Computed values

Cu10MgSc (space group Pmmm) was studied in r2SCAN, where its interband ε2 (0.5 eV) equals 108, its interband ε2 (0.75 eV) equals 58, its interband ε2 (1 eV) equals 37, its interband ε2 (1.25 eV) equals 20, its interband ε2 (1.5 eV) equals 12 and its interband ε2 (2 eV) equals 13.

AlNi2Ho2 (space group Immm) was studied in r2SCAN, where its interband ε2 (3 eV) equals 12 and its interband ε2 (5 eV) equals 5.9.

Within r2SCAN, In5YLa4 (space group P4/mmm) is found to have an interband ε2 (0.5 eV) of 28, an interband ε2 (0.75 eV) of 43, an interband ε2 (1 eV) of 46, an interband ε2 (1.25 eV) of 39, an interband ε2 (1.5 eV) of 32 and an interband ε2 (2 eV) of 21.

Within r2SCAN, Ir4RhCa2B4 (space group Fmmm) is found to have an interband ε2 (3 eV) of 12 and an interband ε2 (5 eV) of 7.8.